Simulation summary

ωB97X-D3(BJ) run on reactant-complex minimum on the gas-phase potential energy surface for the oxidative addition RhH(CO)₃ + N₂H₄ → RhH(NH₂)₂(CO)₃, singlet state finished: scissile N–N bond distance = 1.43 angstrom, Mayer bond order of the nitrogen–nitrogen bond that breaks during the reaction = 1.07, Rh···N separation for the shorter bond made in the reaction = 2.23 angstrom, Rh–N bond order (Mayer) for the shorter of the bonds formed in the reaction = 0.36, rhodium–nitrogen distance of the longer bond formed during the reaction = 3.08 angstrom, MBO of the longer Rh–N bond formed by the reaction = 0.00